According to r²SCAN, the V_P× defect in calcium cadmium phosphide Ca₂CdP₂ (space group Cmc2₁) (Wyckoff 4a, (x, y, z) = (0, 0.18, 0.76), P-rich chemical potentials) has an E_f of 2.92 eV.